First-principles data

When tetragonal SrAg5In(100) (I-4m2) (3.6 Å film) is calculated with r²SCAN, the workfunction is 4.26 eV.
When tetragonal RhBi4(110) (P4/nbm) (13.3 Å film) is calculated with r2SCAN+SOC (remark: doubtful: it includes the strain energy of another functional's geometry), the γ_surf is 0.40 J m-2.
When a neutral Sb vacancy (V_Sb) (next to 2 Al and 2 Ga) in monoclinic Ga4Al2P3Sb3 (Pm) (24-atom cell, from the pure elements) is calculated with r²SCAN, the E_f is 3.17 eV.
We ran HSE12s on W-site Mo (Mo_W) in triclinic Sc2W2C3 (P-1) (1 in 10) and found that its N(E) within ~0.4 eV of EF is 0.267 states/eV per atom.